DFT results

Q: What does PBEsol on r2SCAN geometries give for a Cr-on-Ti substitution (Cr_Ti) in C₂SiTi₃ (P6₃/mmc) (lowest-energy inequivalent site)?
A: The local magnetic moment on Cr is 0 μB.